{"compound": "NaHS", "space_group": "Pmc2_1", "method": "HSE", "conduction-band effective mass [m0]": 0.43}
{"compound": "Mn3Al5", "space_group": "Cmmm", "system": "+0.75% biaxial strain in the (001) plane", "method": "PET-OMat-S (machine-learned potential)", "energy relative to the unstrained structure [meV per atom]": 0.887, "mean in-plane normal stress in the tension-positive convention [GPa]": 1.350}
{"compound": "Au3Ni4In2", "space_group": "C2/m", "method": "GGA-PBEsol", "average distance from the Ni site to its 12 nearest neighbors [Å]": 2.752}
{"compound": "VMnFeMg", "space_group": "F-43m", "method": "GGA-PBEsol", "remark": "doubtful", "magnetization M [μ_B/atom]": 0.49}
{"compound": "BaMo2O4", "space_group": "I4_1/amd", "system": "lattice parameters set to CaMo2O4 values", "method": "GGA-PBEsol", "theoretical E_gap [eV]": 0.00}
{"compound": "H5AsCl2", "space_group": "Imm2", "method": "r2SCAN+D3(BJ)", "conduction-band effective mass [m0]": 0.46}
{"compound": "Zr4CdC2As", "space_group": "P-6m2", "method": "GGA-PBEsol", "volume per atom [Å³/atom]": 17.0}
{"compound": "Ni6ZnPb", "space_group": "P-6m2", "method": "r²SCAN", "formation energy [eV/atom]": 0.06}